First-principles data

Calculations on CH2NH* dissociation to CHNH* + H* on the CoSi(100) surface exposing both Co and Si with rev-vdW-DF2 (remark: not checked against measurements) yield a ΔE_rxn (species adsorbed separately) of 0.53 eV.

Calculations on SiI3OH* → SiI2OH* + I* on the Mo/Si-terminated (110) surface of tetragonal MoSi2 with RPBE//rev-vdW-DF2 (remark: not checked against measurements) yield a ΔE_rxn (species adsorbed separately) of -0.82 eV.

Calculations on the Cl-transfer step from adsorbed SiH2Cl to the Ir(111) surface, SiH2Cl* → SiH2* + Cl* with rev-vdW-DF2 (remark: not checked against measurements) yield a ΔE_rxn (species adsorbed separately) of -0.25 eV.

With rev-vdW-DF2 on r2SCAN+rVV10 geometries, we obtain for the reaction Si-O + NH3 → Si-NH2 + H-O of one molecule with one Si-O bond in porous organosilicate glass (SiCOH) with two methyl groups to three Si (modelled as Si27C18O45H54) (at one 1.62 Å bond picked as typical, with the attacked Si bonded to 3 O and 1 C, and the leaving O to 2 Si at an angle of 141° to the bond) (remark: the same calculation in r2SCAN+rVV10 missed its lab check on reaction energies; the glass is a bond-switching model) a reaction energy ΔE referenced to the isolated molecule and the bare glass, negative if favorable of 0.62 eV.

Calculations on the reaction CH3* + H* → CH4(g) (recombinative desorption) at two neighbouring rebonded atoms at a step's foot (Si-CH3 and Ge-H) on otherwise clean Si(001)-2×1 with rebonded SB steps (4.73 nm² cell) with rev-vdW-DF2//r2SCAN+rVV10 (remark: not checked against measurements; other bonds change too; the steps were kept buckled, though a level form with spins is lower in some methods) yield a reaction energy including product desorption of 1.22 eV, an E_rxn, adsorbed final state, no desorption of 1.06 eV and a product desorption energy of 0.17 eV.

With r2SCAN+rVV10//rev-vdW-DF2, we obtain for the reaction Al(CH3CH(CH2)CH3)3Br* → Al(CH3CH(CH2)CH3)2Br* + CH3CH(CH2)CH3* on Al-terminated γ-TiAl(110) (remark: this method puts whole depositions too far uphill; the slab's lower magnetic state isn't used) a ΔE_rxn (species adsorbed separately) of -0.37 eV.

With optB88-vdW//rev-vdW-DF2, we obtain for Al(CH3CH(CH2)CH3)(acac)* decomposition to Al(CH3CH(CH2)CH3)* + acac* over IrAl(110) (Al/Ir-terminated) (acac: acetylacetonate) (remark: this method puts whole depositions too far uphill) a ΔE_rxn (species adsorbed separately) of 1.00 eV.

Calculations on the reaction CH3F* → CH3* + F* on Cu(111) with optB88-vdW//rev-vdW-DF2 (remark: not checked against measurements) yield a ΔE_rxn (species adsorbed separately) of -0.23 eV.

Calculations on the reaction NH2* + H* → NH3(g) (recombinative desorption) at two neighbouring top atoms (Ga-NH2 and Ga-H) on otherwise hydrogen-covered (0001) face of GaN subjected to −1.5% strain parallel to the surface (H coverage of 3/4 monolayer, surface supercell of 1.02 nm²) with ωB97M-V//r2SCAN+rVV10 (remark: not checked against measurements; the surface rearranged as it relaxed) yield a reaction energy including product desorption of 3.19 eV, an E_rxn, adsorbed final state, no desorption of 1.35 eV and a product desorption energy of 1.84 eV.

Calculations on H2* dissociation to 2 H* on Mo(321) pre-covered with 16.2 Si atoms/nm² (slab area 1.11 × 10⁻¹⁴ cm² per cell) with optB88-vdW//rev-vdW-DF2 (remark: not checked against measurements) yield a ΔE_rxn (species adsorbed separately) of -0.27 eV.

Calculations on the dissociation of adsorbed HCl into Cl and H adatoms on Si-terminated PtSi(011) (lattice constants b < a < c) with optB88-vdW//rev-vdW-DF2 (remark: not checked against measurements) yield a ΔE_rxn (species adsorbed separately) of -1.94 eV.

With rev-vdW-DF2, we obtain for the formation of Si(CH3)(OC(CF3)(CHC(CF3)(O)))* and CH3* from Si(CH3)2(OC(CF3)(CHC(CF3)(O)))* on the Ru(0001) slab (remark: not checked against measurements) a ΔE_rxn (species adsorbed separately) of -0.44 eV.

Calculations on the reaction N-H* + BCl3 → N-BCl2* + HCl on amorphous Si3N4 film surface with NH2 and NH site densities of 4.3 and 4.3 nm⁻², respectively (1.16 nm² of surface per supercell) with ωB97M-V//r2SCAN+rVV10 with a CCSD(T) cluster correction (remark: not checked against measurements; its edge-sharing tetrahedra may be unusually reactive; one patch of a glass that a learned potential made; the slab has a lower form) yield a reaction energy including product desorption, relative to the separated reactants of -0.67 eV.

Calculations on the reaction In (adatom) + Ga (top layer) → In (top layer) + Ga (adatom) (an adatom's exchange into the top layer) on clean GaSb(110) (1.58 nm² cell) with RPBE//r2SCAN+rVV10 (remark: not checked against measurements) yield a reaction energy of 0.33 eV.

With r2SCAN+rVV10//rev-vdW-DF2, we obtain for CH3CH(CH3)NC(CH3)N* dissociation to CH3CH(CH2)NC(CH3)N* + H* on the CoAl(110) surface exposing both Al and Co (remark: not checked against measurements; the slab's lower magnetic state isn't used) a ΔE_rxn (species adsorbed separately) of -0.89 eV.

With r2SCAN+rVV10//rev-vdW-DF2, we obtain for the reaction SiCH2CHCH2* → CH2CHCH2* + Si* on Si-terminated CoSi2(111) (remark: not checked against measurements) a ΔE_rxn (species adsorbed separately) of 0.10 eV.